gas-phase addition WOF4 + SiCl(CH3)3 → W(Si(CH3)3(O))ClF4 by ωB97X-D3(BJ) => W partial charge in the first reactant (Hirshfeld scheme) 1.01 e, length of the reacting Si–Cl bond in the second reactant 2.08 angstrom, MBO of the reacting Si–Cl bond in reactant 2 1.09, Hirshfeld partial charge on the Si atom of the second reactant 0.39 e